DFT results

crystal, symmetry, case, observed, method, remark, result
Nb2VPt, P42/mmc, moments aligned ferromagnetically, -, HSEsol, -, theoretical band gap 0.0 eV
HfSiGe2O8, P-1, P-1 order with 50% unlike pairs, -, MACE-MPA-0 (machine-learned potential), -, formation energy -2.4 eV/atom
Hf2ZrNiSi4, Pmm2, -, -, DFT-LDA, doubtful: it includes the strain energy of another functional's geometry, formation energy -0.6 eV/atom
Mg7NiO8, P4/mmm, -, -, SevenNet-l3i5 (machine-learned potential), without LO-TO splitting, highest zone-center phonon 538 cm-1
Zr2Pt3SSe9, Cm, -, -, rev-vdW-DF2, doubtful: the gap is so narrow that the bands may be inverted, hole mass (harmonic mean over directions) 0.633 m_e
FeCo2Ni, P4/mmm, at the lattice parameters of WCo2Ni, -, DFT (r2SCAN), -, magnetic moment 1.8 μB/atom
sodium hydrogen selenide, P4/nmm, -, "NaHSe (II, R-3m): formation enthalpy -116.3 kJ/mol", RPA@r2SCAN, doubtful: it includes the strain energy of another functional's geometry, formation energy -0.7 eV/atom
In2Ga2PSb3, P3m1, -, -, PET-OMat-S (machine-learned potential), -, lowest optical phonon at the zone centre (negative if imaginary) 24.37 cm⁻¹